First-principles data

BiCuSeO (P4/nmm)
functional: HSE06
theoretical band gap Eg: 1.1 eV
lab value: band gap = 0.8 eV (ZrSiCuAs type, indirect)

Mo4S5SeTe2 (Cm), +1.5% biaxial strain in the (100) plane
functional: PBE0@PBE
theoretical band gap Eg: 1.5 eV

InGa3O6 (Cm), -2% biaxial strain in the (010) plane
functional: PBE
theoretical band gap Eg: 1.8 eV
lab value: (In0.25Ga0.75)2O3 (alloy): band gap = 4.55 eV (film)

greenockite (cadmium sulfide), P = 4 GPa
functional: rev-vdW-DF2
theoretical band gap Eg: 1.1 eV
lab value: CdS (greenockite, P63mc) at ambient pressure: band gap = 2.4 eV